Calculated properties

C3MoTaW [P-6, No. 174] | vdW-DF3-opt2 | average DOS within approximately ±0.2 eV of the Fermi level: 0.395 states/eV per atom